Simulation summary

r²SCAN-D4//ωB97X-D3(BJ) predicts that the gas-phase ligand-exchange reaction SiHBr₃ + SiH₄ → SiH₂Br₂ + SiH₃Br (remark: not checked against measurements) has a reaction enthalpy at 298 K of 3.1 kJ/mol.
PW6B95-D3(BJ)//ωB97X-D3(BJ) predicts that the gas-phase abstraction Hf(N(CH3)2)3Cp + CH3 → Hf(CH3NCH2)(N(CH3)2)2Cp + CH4 (remark: the same calculation in ωB97M-V missed its lab check on transition metals' reaction enthalpies) has a reaction enthalpy at 298 K of -80.5 kJ/mol.
PW6B95-D3(BJ)//ωB97X-D3(BJ) predicts that the gas-phase ligand-exchange reaction TaH₂I₃ + SiH₄ → TaH₃I₂ + SiH₃I (remark: not checked against measurements) has a reaction enthalpy at 298 K of 86.6 kJ/mol.
r²SCAN-D4//ωB97X-D3(BJ) gives the gas-phase ligand exchange Co(Me-amd)2 + Zn(C2H5)2 → Co(Me-amd)(C2H5) + Zn(Me-amd)(C2H5) (Me-amd: N,N'-dimethylacetamidinate) (remark: not checked against measurements; a ground state's spin is unsure) a reaction enthalpy at 298 K of 55.6 kJ/mol.